crystal & symmetry & system & method & result \\
\hline
DyRhGe & Pnma & (010) surface & RPA, on RPBE's structures & adsorption energy of CO in the RPA -1.54 eV \\
In15SbTe8Se16 & Cm & - & HSEsol & net moment 0.00 μB per atom \\
HfTa$_{3}$N$_{6}$ & P2$_{1}$/m & - & r2SCAN & volume 10.2 Å³ per atom \\
NaGe$_{3}$P$_{3}$ & Pmc2$_{1}$ & - & derived from HSE06, and from the study of doping limits (r²SCAN, against HSE06's band edges) & span between the two doping limits 1.02 eV \\
Y2Co3Si & R-3m & - & PBEsol & density 7.20 g/cm³; energy above competing phases 38 meV/atom; states at Fermi level 0.92 per eV per atom \\
Sr$_{4}$Nb$_{5}$O$_{15}$ & C2/m & - & r2SCAN & shear modulus 103 GPa; Young's modulus 262 GPa \\
Li5TaO5 & C2/m & - & an optimally tuned hybrid (PBE-based, with a spin-orbit correction) & calculated excess of the least direct gap over the band gap, by the optimally tuned hybrid 0.06 eV \\
Be$_{15}$GaSn$_{16}$P$_{32}$ & P$\bar{4}$ & - & r2SCAN & energy of formation -0.28 eV per atom \\